Within PBEsol, YScIn2N4 (P2/m) is found to have an E_f of -0.9 eV/atom. Within optB88-vdW, Sn3Se4 (Pbam) (remark: doubtful: it includes the strain energy of another functional's geometry) is found to have an E_f of -0.4 eV/atom. Within r²SCAN+D3(BJ)-ATM, Nb4N4SO3 (P1) is found to have an E_f of -1.7 eV/atom. BeZn4SSe4 (R3m) was studied in PBEsol, where its E_f equals -0.7 eV/atom. Within r²SCAN, InAl2Bi3 (Imm2) is found to have an E_f of 0.0 eV/atom. Within r²SCAN, BeZnPbTe3 (Cc) is found to have an E_f of -0.4 eV/atom. ordered Sn0.125Ge0.875 (P-4m2) was studied in PBEsol, where its E_f equals 0.0 eV/atom. Within MACE-MPA-0 (machine-learned potential), SnSi2O6 (Ima2) is found to have an E_f of -2.5 eV/atom.